When Rh on Hf's site in HfZrO4 (space group Pc) (polar orthorhombic phase, Hf and Zr in alternate (001) planes, charge -2, spin 1/2, about C1 symmetry, nucleus: O with 2 Zr at 2.14 to 2.22 Å, 1 Rh at 2.15 Å and 1 Hf at 2.22 Å, 2.15 Å from the atom with the most spin) is calculated with DFT-HSE06, the principal component of A(¹⁷O) with the smallest absolute value is -7.61 MHz, the ¹⁷O A-tensor eigenvalue of intermediate magnitude is -7.81 MHz, the oxygen-17 hyperfine interaction tensor eigenvalue farthest from zero is -11.6 MHz and the core-polarization contribution to the ¹⁷O isotropic hyperfine coupling constant is 0.29 MHz.
We ran HSE06 on r2SCAN geometries on Si-site W impurity at the basal 90° Shockley partial dislocation with C core in silicon carbide (SiC) (space group P63mc, hexagonal) (4H polytype, Burgers vector 1/3⟨1-100⟩, line along ⟨11-20⟩, glide plane (0001), core structure: glide set, with the single-period reconstruction, one defect per 12.3 Å of line) (remark: the same calculation in r2SCAN missed its lab check in Si; the clean core has a lower form, which was corrected for) and found that its dislocation binding energy for a Fermi level 0.51 eV above the valence band maximum, positive if attractive is 1.47 eV and its dislocation binding energy for a Fermi level 2.61 eV above the valence band maximum, positive if attractive is 2.60 eV.
We ran HSE06 on r2SCAN geometries on an O atom (bonded to 1 In, 1 Ga and 2 Zn; 3.08 Å from the defect) at an O vacancy holding two H (charge 0; as two H on metals; the missing O was bonded to 2 In and 2 Zn; nearest metals Zn at 1.8 Å, In at 2.2 Å, In at 2.4 Å, Zn at 2.6 Å and Ga at 3.3 Å) in amorphous In-Ga-Zn oxide (In:Ga:Zn = 1:1:2) (remark: such values missed their lab check; a learned potential made the glass) and found that its ¹⁷O quadrupole coupling constant (C_Q) is -1.77 MHz.
We ran r2SCAN+rVV10 on In-La co-doped h-BN-like AlN (4.17% In, 4.17% La of cation sites), constrained to be planar (σ = 0, single SQS configuration, Al44In2La2N48) and found that its V/N_cation is 20.77 Å3 and its lattice parameter ratio c/a is 1.280.
We ran RPBE//rev-vdW-DF2 on HI* dissociation into H* and I* on F-covered Rh(111) (11.9 F atoms nm⁻²) (slab area 1.01 × 10⁻¹⁴ cm² per cell) (remark: no saddle, as the path falls straight to the products) and found that its height of the proposed path's energy maximum above the individually adsorbed products is 0.57 eV.
When a 3-atom In cluster on monolayer 1T-SnS2 (lowest form found, unreacted with the surface) is calculated with r2SCAN+rVV10 (remark: this method missed its lab check), the −E_form per atom of the adsorbed cluster, relative to isolated adatoms (positive = stable) is -0.12 eV, the single-atom removal energy, referenced to an isolated adatom on the surface is -0.15 eV and the binding energy per atom relative to free atoms (positive = bound) is 2.25 eV.
When the etch step *GeF2 + *O + HF(g) + H2O(g) → *GeF2-F + *O-H + H2O(g) (HF splitting its H-F bond over GeF2 and O, with H2O as the proton's relay) on fluorinated rutile-phase GeO2(110) carrying 5.6 on-top F and 5.6 bridging F per nm² (site Ge initially bonded to O at 1.84, 1.84, 1.86, 1.86 Å and F at 1.92, 1.92 Å, 1.07 nm² cell) is calculated with RPBE//r2SCAN+rVV10 (remark: not checked against measurements; sensitive to the slab's thickness), the E_coads (both molecules before reaction, negative when bound) is -0.35 eV.
When an O atom (bonded to 2 Ga and 1 Zn; to 2 Ga and 2 Zn without the defect; 3.93 Å from the defect) at interstitial H (charge -1; as H on metal; nearest metals Ga at 1.6 Å, Zn at 1.8 Å, Ga at 3.1 Å, In at 3.2 Å and Ga at 3.3 Å) in amorphous In-Ga-Zn oxide (In:Ga:Zn = 1:3:2) is calculated with HSE06 on r2SCAN geometries (remark: such values missed their lab check; a learned potential made the glass; usually not the lowest form at this charge), the ¹⁷O quadrupole coupling constant (C_Q) is 4.73 MHz.
We ran r2SCAN+rVV10 on the ligand transfer F* + ZrCl4 → Cl* + ZrFCl3, which hands Cl to a top Si atom (originally bonded to 3 O and 1 F) on α-cristobalite SiO2(101) with 4.9 F per nm² (1.63 nm² cell) and found that its chlorine-silicon distance in the transition-state geometry, for the bond that forms is 2.25 Å, its zirconium-fluorine distance in the transition-state geometry, for the bond that forms is 2.14 Å, its zirconium-chlorine distance in the transition-state geometry, for the bond that breaks is 2.65 Å, its fluorine-silicon distance in the transition-state geometry, for the bond that breaks is 1.85 Å and its lower bound on ν‡, the imaginary frequency at the saddle point is 35 cm-1.
We ran r2SCAN + a Boltzmann size-effect model on HfAu3 (space group Pmmn) ((011) top surface, current in that plane and perpendicular to [100], single crystal with fully diffuse surfaces, with the a axis shorter than b) (remark: not checked against measurements; its bulk resistivity comes from a calculation that missed its lab check) and found that its 295 K resistivity of a square nanowire, 5 nm × 5 nm cross-section is 53.5 micro-ohm cm, its 295 K resistivity of a square nanowire, 10 nm × 10 nm cross-section is 37.7 micro-ohm cm and its 295 K resistivity of a square nanowire, 20 nm × 20 nm cross-section is 29.7 micro-ohm cm.
When the recoil ejection of O from the surface of rearranged form of fluorinated wurtzite ZnO(10-10), with F (O atom 1.75 Å below the topmost atom, with 4 O-Zn bonds to the surface, recoil along the outward surface normal, 1.34 nm² cell, 0 K) is calculated with RPBE on r2SCAN geometries (remark: not checked against measurements), the energy cost of removing a neutral oxygen atom with all atomic positions fixed is 6.11 eV.
We ran r2SCAN with semicore states on an O atom (bonded to 1 In, 2 Ga and 1 Zn at 1.94 to 2.30 Å) in amorphous multicomponent oxide with In, Ga and Zn cations in a mole ratio of 2:3:1 (quenched structure 6, no defects) (remark: such values missed their lab check; a learned potential made the glass) and found that its ¹⁷O quadrupole coupling constant (C_Q) is 2.59 MHz.
We ran ωB97M-V/SMD//B3LYP-D4 on Zn–S bond cleavage in Zn(OH)(H2O)2-SH (a cluster model of ZnS) by HCl in aqueous solution (explicit solvation by 3 extra waters, 1 molar etchant in preassociated form, bond from metal to entering group formed first) (remark: this method missed its lab check; includes the metal's uptake of water; the metal may hold too few waters) and found that its relative Gibbs energy of the pre-reactive complex (25 °C, separated reactants as zero) is -64.1 kJ/mol, its Gibbs free energy change at 25 °C from the separated reactants to transition state 1 (Zn-Cl bond-forming step) is -48.1 kJ/mol, its intermediate free energy referenced to the free reactants (bond not yet broken, entering group other than water bonded to the metal, 25 °C) is -77.7 kJ/mol, its Gibbs free energy change ΔG on going from the separated reactants to the second TS (Zn–S scission) at 25 °C is -16.2 kJ/mol and its relative Gibbs energy of the post-reaction complex (25 °C, separated reactants as zero) is -32.1 kJ/mol.
We ran ωB97M-V/SMD//B3LYP-D4 on H3PO4 attack on a Ge(OH)3-OSiH3 cluster representing oxidized SiGe with Ge–O bond rupture in aqueous medium (no explicit water beyond the model, etchant concentration 1 mol·L⁻¹, secondary associative path (not the lowest found)) (remark: this method missed its lab check) and found that its Gibbs energy of activation at 25 °C taken as the largest increase from the reactants or any preceding minimum is 49.6 kJ/mol.
We ran HSE06 (relaxed in HSE06) + transition-state theory with r2SCAN prefactors on interstitial hydrogen in amorphous indium germanium oxide (In:Ge = 5:1) (155-atom model no. 3) (remark: a learned potential made the glass; the activation energy is too high, to judge by measurements on In-Ga-Zn oxides) and found that its log₁₀(D / cm² s⁻¹) in charge state +1 at 100 °C is -17.6, its log₁₀(D / cm² s⁻¹) in charge state +1 at 200 °C is -14.1, its log₁₀(D / cm² s⁻¹) in charge state +1 at 300 °C is -11.7 and its log₁₀(D / cm² s⁻¹) in charge state +1 at 400 °C is -10.2.
When the aqueous cleavage of the Si-Ge bond of Si(OH)2F-GeH3 (a cluster model of SiGe) by water (3 further explicit waters, in pure water, associative path) is calculated with ωB97M-V/SMD//B3LYP-D4 (remark: this method missed its lab check), the ΔEel(separated reactants → reactant complex) is -40.1 kJ/mol, the electronic energy ΔE of transition state 1 (2 hydrogen transfers and Si–O bond formation) referenced to the free reactants is 12.1 kJ/mol, the electronic energy of the first intermediate (adduct) relative to the separated reactants is -8.2 kJ/mol, the ΔE(TS2, Si–Ge cleavage) relative to separated reactants is 22.4 kJ/mol, the Eel(INT2, bond cleaved, new group on the center) − Eel(separated reactants) is 3.3 kJ/mol and the electronic energy of the hydrogen-transfer transition state (TS3) referenced to the infinitely separated reactants is 5.1 kJ/mol.